{"compound": "complex of one oxygen vacancy and 2 fluorine atoms near the m-HfO₂(001)/a-SiO₂ interface", "system": "0.7 Å from interface 1 in m-HfO₂", "method": "DFT-HSE06", "remark": "one site in one model; a metastable level; includes a wider rearrangement of the stack; involves a charge at which the stack's own anions bond to each other; this method missed its lab check", "trap level E_t(+2/+1) above E_V of monoclinic HfO₂ [eV]": 1.26}